Calculated properties

formula & symmetry & method & E_f [eV per atom] \\
\hline
Na2TlAsCl6 & R3, No. 146 & r²SCAN+rVV10 & -1.40 \\
La2ZnIn & P4/mmm, No. 123 & r2SCAN & -0.48 \\
Ir5In6 & Immm, No. 71 & r2SCAN & -0.19 \\
Tl3InAt4 & I4/mmm, No. 139 & r²SCAN+rVV10 & -0.51 \\
Cs3MnCl7 & P4/mbm & r²SCAN+U+rVV10 & -1.78 \\
Hf3Pd4Bi4 & I-42m, No. 121 & r2SCAN & -0.51 \\
Ce2Fe12P7 & P-6 & r2SCAN & -0.54 \\
Pu3Cl3F5 & P-62m, No. 189 & r²SCAN+U & -3.40 \\